compound; symmetry; case; method; result
trigonal Fe₂CoNi₃(11-20) surface; P-3m1, trigonal; 7.4 Å slab; PBEsol; "average nearest-neighbor distance ⟨d_NN⟩ 2.378 Å; slab thickness d between the centres of the outermost atoms 6.124 Å; shortest nearest-neighbor distance 2.311 Å"
rhombohedral Co₃NiAl₃(11-20) surface; R3m, rhombohedral; 4.0 Å slab; PBEsol; "average nearest-neighbor distance ⟨d_NN⟩ 2.358 Å; slab thickness d between the centres of the outermost atoms 3.057 Å; shortest nearest-neighbor distance 2.235 Å"
monoclinic Ta₅Cu(110) surface; C2/m, monoclinic; 12.8 Å slab; r²SCAN; "average nearest-neighbor distance ⟨d_NN⟩ 2.712 Å; slab thickness d between the centres of the outermost atoms 11.33 Å; shortest nearest-neighbor distance 2.630 Å"
trigonal HfZr₂Co₃(10-10) surface; P-3m1, trigonal; 7.7 Å slab; PBEsol; "average nearest-neighbor distance ⟨d_NN⟩ 2.500 Å; slab thickness d between the centres of the outermost atoms 6.248 Å; shortest nearest-neighbor distance 2.427 Å"
tetragonal RhPd₅(110) surface; P4/mmm, tetragonal; 7.7 Å slab; r²SCAN; "average nearest-neighbor distance ⟨d_NN⟩ 2.687 Å; slab thickness d between the centres of the outermost atoms 5.859 Å; shortest nearest-neighbor distance 2.610 Å"
SrAu2ZnGa; I-4m2; (100) surface, 12.9 Å film; r²SCAN; "average nearest-neighbor distance ⟨d_NN⟩ 2.734 Å; slab thickness d between the centres of the outermost atoms 10.94 Å; shortest nearest-neighbor distance 2.580 Å"
hexagonal CaZnGe(11-20) surface; P6₃/mmc, hexagonal; 6.4 Å slab; r²SCAN; "average nearest-neighbor distance ⟨d_NN⟩ 2.633 Å; slab thickness d between the centres of the outermost atoms 4.661 Å; shortest nearest-neighbor distance 2.390 Å"
monoclinic LaCoAl(010) surface; C2/m, monoclinic; 6.6 Å slab; r²SCAN; "average nearest-neighbor distance ⟨d_NN⟩ 2.370 Å; slab thickness d between the centres of the outermost atoms 4.875 Å; shortest nearest-neighbor distance 2.301 Å"
orthorhombic V₂AuS₄(110) surface; Imm2, orthorhombic; 12.3 Å slab; r²SCAN; "average nearest-neighbor distance ⟨d_NN⟩ 2.284 Å; slab thickness d between the centres of the outermost atoms 11.44 Å; shortest nearest-neighbor distance 2.138 Å"
tetragonal Ba₂Ca₂SbBiS(100) surface; I4mm, tetragonal; 5.2 Å slab; r²SCAN; "average nearest-neighbor distance ⟨d_NN⟩ 3.035 Å; slab thickness d between the centres of the outermost atoms 4.085 Å; shortest nearest-neighbor distance 2.687 Å"
trigonal Li₂NbF₆(10-10) surface; P-31m, trigonal; 12.8 Å slab; r²SCAN; "average nearest-neighbor distance ⟨d_NN⟩ 1.949 Å; slab thickness d between the centres of the outermost atoms 11.25 Å; shortest nearest-neighbor distance 1.852 Å"
monoclinic LaY₅Bi₆(010) surface; C2/m, monoclinic; 13.4 Å slab; r²SCAN; "average nearest-neighbor distance ⟨d_NN⟩ 3.121 Å; slab thickness d between the centres of the outermost atoms 11.71 Å; shortest nearest-neighbor distance 3.039 Å"
orthorhombic Si₂CGe(110) surface; Fmm2, orthorhombic; 4.9 Å slab; r²SCAN; "average nearest-neighbor distance ⟨d_NN⟩ 1.887 Å; slab thickness d between the centres of the outermost atoms 4.944 Å; shortest nearest-neighbor distance 1.803 Å"
TiS2I2; C2/m; sheet, 3 layers; r²SCAN+D3(BJ); "average nearest-neighbor distance ⟨d_NN⟩ 2.434 Å; height difference Δz between the highest and lowest atoms 17.58 Å; average interlayer distance d 6.869 Å"
CaAg3Ga3; P21/m; (001) surface, 8.9 Å film; r²SCAN; "average nearest-neighbor distance ⟨d_NN⟩ 2.727 Å; slab thickness d between the centres of the outermost atoms 7.655 Å; shortest nearest-neighbor distance 2.591 Å"
cubic MgPtAs(110) surface; F-43m, cubic; 12.8 Å slab; r²SCAN; "average nearest-neighbor distance ⟨d_NN⟩ 2.536 Å; slab thickness d between the centres of the outermost atoms 10.78 Å; shortest nearest-neighbor distance 2.471 Å"
rhombohedral Al₄NP₃(11-20) surface; R3m, rhombohedral; 5.5 Å slab; PBEsol; "average nearest-neighbor distance ⟨d_NN⟩ 2.151 Å; slab thickness d between the centres of the outermost atoms 4.370 Å; shortest nearest-neighbor distance 1.813 Å"
tetragonal SrMg₂PtGa(100) surface; I4mm, tetragonal; 8.7 Å slab; r²SCAN; "average nearest-neighbor distance ⟨d_NN⟩ 2.687 Å; slab thickness d between the centres of the outermost atoms 6.666 Å; shortest nearest-neighbor distance 2.419 Å"
orthorhombic SmOF (samarium oxyfluoride); Pnma, orthorhombic; (001) facet, 10.2 Å slab; PBEsol; "average nearest-neighbor distance ⟨d_NN⟩ 2.274 Å; slab thickness d between the centres of the outermost atoms 9.437 Å; shortest nearest-neighbor distance 2.197 Å"
cubic MgTaIrZn(110) surface; F-43m, cubic; 13.3 Å slab; r²SCAN; "average nearest-neighbor distance ⟨d_NN⟩ 2.651 Å; slab thickness d between the centres of the outermost atoms 11.77 Å; shortest nearest-neighbor distance 2.557 Å"
RbReO4; I41/a; (001) surface, 9.7 Å film; HSE06; "average nearest-neighbor distance ⟨d_NN⟩ 1.928 Å; slab thickness d between the centres of the outermost atoms 8.506 Å; shortest nearest-neighbor distance 1.713 Å"
PtAg5; -; (10-10) film, about 13 Å thick ({11-20} on the underlying hexagonal axes), with Cu for the outermost Ag; PBEsol; "average nearest-neighbor distance ⟨d_NN⟩ 2.610 Å; height difference Δz between the highest and lowest atoms 10.64 Å; d_NN between a substituted site and the rest of the film 2.494 Å"
MgTiCuIn; P4mm; (110) surface, 8.5 Å film; r²SCAN; "average nearest-neighbor distance ⟨d_NN⟩ 2.665 Å; slab thickness d between the centres of the outermost atoms 6.896 Å; shortest nearest-neighbor distance 2.517 Å"
Zr4CrZn3; P4/mmm; (110) surface, 11.6 Å film; PBEsol; "average nearest-neighbor distance ⟨d_NN⟩ 2.763 Å; slab thickness d between the centres of the outermost atoms 9.630 Å; shortest nearest-neighbor distance 2.656 Å"